Zn₇PdRu₈Sb₈ (space group Fm3̄m) | r²SCAN+rVV10 | bulk modulus: 139 GPa
Sc₄SbO₁₆As₃ (space group P4̄m2) | r²SCAN | shear modulus: 69 GPa | Young's modulus: 180 GPa
Zn2GaF7 (space group P-1), (100) surface | r²SCAN | surface energy: 0.58 J/m2
Cr3Os2Ag2 (space group I4/mmm) | r²SCAN | bulk modulus: 151 GPa
TaWMoRe (space group F-43m) | r²SCAN | net magnetic moment: 0.00 μB/atom
YLaO₂ (space group C2/m) | r²SCAN (remark: the magnetic order is undecided) | largest atomic moment: 0.07 μB | magnetisation: 0.07 T | size of the spin polarisation at Fermi level: 12 %
SrAs₂O₆ (space group P3̄1m) | r²SCAN | net magnetic moment: 0.00 μB/atom
Ca₇Y₈Mn₈GeNb₈O₄₈ (space group P1) | r²SCAN | largest atomic moment: 4.12 μB | magnetisation: 0.00 T | lead of parallel spins over the best other order: -8 meV per magnetic atom
Al₁₈AuPtBa₅ (space group P4/nmm) | r²SCAN | net magnetic moment: 0.00 μB/atom
Th₂Zn₆Lu₂O₆S₇ (space group Amm2), neutral O vacancy (V_{O}), O-rich conditions | r²SCAN | formation energy: 6.93 eV
Ga₅CuO₈ (space group F4̄3m) | HSE | computed least direct gap: 0.39 eV | computed band gap with spin-orbit coupling: 0.28 eV
Ni₄La₃O₁₂ (space group R3̄c) | r²SCAN | net magnetic moment: 0.05 μB/atom